DFT results

InP [F-43m, no. 216], ordered alloy with tellurium at a site fraction x = 1/8 on the phosphorus sublattice, cell formula In8P7Te, SG F-43m, charge 0, tensile axis [111], other σ_ij = 0 by PBEsol (remark: not checked against measurements; earlier instabilities weren't tested) => ideal tensile strength (first peak of the true stress) 9.89 GPa, engineering tensile strain at the peak stress 17.5 %, change in the ideal tensile strength from the pure host's -21.0 %
hcp Ru symmetric tilt grain boundary with boundary plane (11-21) and tilt axis [1-100], 0 K tensile test along the GB normal without lateral cell relaxation, 450 eV cutoff, 40-site bicrystal with a minimum width of 4.7 Å and a boundary every 13 Å by r2SCAN (remark: not checked against measurements; usually a few % past an instability) => ideal tensile strength (the highest normal stress) 35.3 GPa
Ge [Fd-3m], ordered alloy with O on 1 of 16 Ge sites, neutral Ge15O cell of symmetry Imm2, in tension along [111], other stresses relaxed by HSE06 on r²SCAN geometries (remark: not checked against measurements; a rough estimate, from a coarse k-mesh; the cell distorts with no load, and only one orientation of that was followed; earlier instabilities weren't tested) => ideal tensile strength (estimated at r2SCAN's peak strain) 11.7 GPa
TiSi2 [Cmcm, no. 63], C49 phase (a < c < b setting), uniaxial tensile stress along [001], all other stress components relaxed by r2SCAN (remark: this method missed its lab check; in r2SCAN an instability sets in before the peak) => ideal tensile strength (first peak of the true stress) 28.8 GPa, ratio of the ideal strength to the Young's modulus 0.102
Σ43 (335)[1-10] symmetric tilt grain boundary in fcc Cu, 0 K tensile test along the GB normal without lateral cell relaxation, 450 eV cutoff, 44-site bicrystal with a minimum width of 2.5 Å and a boundary every 12 Å by r2SCAN (remark: not checked against measurements; the cell's two boundaries interact; usually a few % past an instability) => ideal tensile strength (the highest normal stress) 18.1 GPa
GaN [P63mc, no. 186], ordered alloy with scandium at a site fraction x = 1/8 on the gallium sublattice, wurtzite-type, uncharged Ga7ScN8 cell in space group P3m1, [0001] tensile loading with all other stresses relaxed to zero by PBEsol (remark: not checked against measurements; earlier instabilities weren't tested) => ideal tensile strength (first peak of the true stress) 29.6 GPa, engineering tensile strain at the peak stress 13.8 %, change in the ideal tensile strength from the pure host's -11.8 %
Mo [Im-3m], ordered alloy with Al on 1 of 16 Mo sites, neutral Mo15Al cell of symmetry Pm-3m, in tension along [100], other stresses relaxed by r2SCAN (remark: not checked against measurements; earlier instabilities weren't tested) => ideal tensile strength (first peak of the true stress) 27.2 GPa, engineering tensile strain at the peak stress 13.6 %, change in the ideal tensile strength from the pure host's -13.8 %
ZnTe [F-43m, no. 216], [111] tensile deformation with full transverse and shear relaxation by PBEsol (remark: the same calculation in r2SCAN missed its lab check) => ideal tensile strength (first peak of the true stress) 8.24 GPa
W [Im-3m], ordered alloy with In on 1 of 16 W sites, neutral W15In cell of symmetry Pm-3m, in tension along [100], other stresses relaxed by PBEsol (remark: not checked against measurements; earlier instabilities weren't tested) => ideal tensile strength (first peak of the true stress) 22.3 GPa, engineering tensile strain at the peak stress 12.5 %, change in the ideal tensile strength from the pure host's -25.1 %
Pb substituting for Au at the Σ7 (321)[-111] symmetric tilt grain boundary in fcc Au, one Pb atom per 0.32 nm² of boundary, pulled along its normal at 0 K with the lateral lattice held, 44-site bicrystal 5.1 Å across at its narrowest with boundaries 12 Å apart by r2SCAN (remark: not checked against measurements; a rearranged structure's, as its atoms slid first; usually a few % past an instability) => ideal tensile strength (the highest normal stress) 7.0 GPa
SiO2 [P41212, no. 92], low cristobalite, [001] uniaxial tensile loading, transverse and shear stresses relaxed by r2SCAN (remark: this method missed its lab check; in r2SCAN an instability sets in before the peak; the crystal gives way abruptly) => ideal tensile strength (first peak of the true stress) 62.0 GPa
Si2N2O [Cmc21, no. 36], sinoite structure, axes c < b < a, uniaxial tension along [001], other stresses relaxed by HSE06 on r²SCAN geometries (remark: the same calculation in r2SCAN missed its lab check) => ideal tensile strength (estimated at r2SCAN's peak strain) 50.2 GPa